According to HSE06, interstitial H near the interface of SiO2 on Si0.75Ge0.25(110) strained to Si (0.2 Å into the Si0.75Ge0.25 from interface 1, bonded to 1 Si at charge +1, bonded to 1 Si at charge -1) (remark: one site in one model; one charge is only metastable; its rebonding leaves an atom further out short of a bond; this method missed its lab check; includes rebonding) has an optical (vertical) defect level for charge 0 → +1, referenced to the valence band edge of Si<sub>0.75</sub>Ge<sub>0.25</sub> of -0.19 eV, a relaxation energy after the vertical transition from charge 0 to +1 of 1.21 eV and a ΔQ (+1/0) of 7.1 amu^½ Å.

At the HSE06 level, N on Si's site near the interface of pseudomorphic Si0.75Ge0.25 on Si(001) (3.1 Å inside the Si<sub>0.75</sub>Ge<sub>0.25</sub> layer from interface no. 1, 4-fold Si coordination) (remark: one site in one model; this method missed its lab check) shows an optical (vertical) defect level for charge 0 → -1, referenced to the valence band edge of Si<sub>0.75</sub>Ge<sub>0.25</sub> of 0.79 eV, a relaxation energy after the vertical transition from charge 0 to -1 of 0.20 eV, an optical (vertical) defect level for charge -1 → 0, referenced to the valence band edge of Si<sub>0.75</sub>Ge<sub>0.25</sub> of 0.29 eV, a relaxation energy after the vertical transition from charge -1 to 0 of 0.30 eV and a ΔQ (0/-1) of 2.3 amu^½ Å.